A random solid solution of CdGe$_{0.5}$Si$_{0.5}$P$_2$ [#122] was studied in r2SCAN, where its mean separation between nearest-neighbor germanium and phosphorus atoms equals 2.33 Å and its mean separation between nearest-neighbor silicon and phosphorus atoms equals 2.26 Å. Within r2SCAN, a random alloy of Nb3Sn0.25Rh0.75 [Pm-3n] is found to have a mean separation between nearest-neighbor niobium and tin atoms of 2.94 Å and a mean separation between nearest-neighbor niobium and rhodium atoms of 2.89 Å. Within r2SCAN, a random solid solution of Zr$_{0.743}$Ce$_{0.257}$O$_2$ [#225] is found to have a mean separation between nearest-neighbor zirconium and oxygen atoms of 2.25 Å and a mean separation between nearest-neighbor cerium and oxygen atoms of 2.34 Å. A random solid solution of V$_{0.75}$Ti$_{0.25}$N [#225] was studied in r2SCAN, where its mean separation between nearest-neighbor vanadium and nitrogen atoms equals 2.09 Å and its mean separation between nearest-neighbor titanium and nitrogen atoms equals 2.08 Å. A random solid solution of Sc$_{1.875}$Al$_{0.125}$Te$_3$ [#70] was studied in r2SCAN+rVV10, where its mean separation between nearest-neighbor scandium and tellurium atoms equals 2.92 Å and its mean separation between nearest-neighbor aluminum and tellurium atoms equals 2.84 Å. A random solid solution of BaTi$_{0.619}$Sn$_{0.381}$O$_3$ [#221] was studied in r2SCAN, where its mean separation between nearest-neighbor titanium and oxygen atoms equals 2.01 Å and its mean separation between nearest-neighbor tin and oxygen atoms equals 2.07 Å. A random alloy of GdGa0.875Sc0.125O3 [Pnma] was studied in r2SCAN, where its mean separation between nearest-neighbor gallium and oxygen atoms equals 1.99 Å and its mean separation between nearest-neighbor scandium and oxygen atoms equals 2.07 Å. A random solid solution of Y$_{0.5}$Sc$_{1.5}$Si$_2$O$_7$ [#12] was studied in r2SCAN, where its mean separation between nearest-neighbor yttrium and oxygen atoms equals 2.25 Å and its mean separation between nearest-neighbor scandium and oxygen atoms equals 2.13 Å.